gaseous CoCp(PMe3) (name: (cyclopentadienyl)(trimethylphosphine)cobalt) was studied in G0W0@ωB97X-D3(BJ)//ωB97X-D3(BJ) (remark: not checked against measurements), where its negative of the energy of occupied level 13 relative to vacuum, counted from the highest, degenerate levels grouped equals 12.1 eV, its negative of the energy of occupied level 14 relative to vacuum, counted from the highest, degenerate levels grouped equals 12.3 eV, its negative of the energy of occupied level 15 relative to vacuum, counted from the highest, degenerate levels grouped equals 12.6 eV, its negative of the energy of occupied level 16 relative to vacuum, counted from the highest, degenerate levels grouped equals 12.7 eV, its negative of the energy of occupied level 17 relative to vacuum, counted from the highest, degenerate levels grouped equals 13.0 eV and its negative of the energy of occupied level 18 relative to vacuum, counted from the highest, degenerate levels grouped equals 13.0 eV.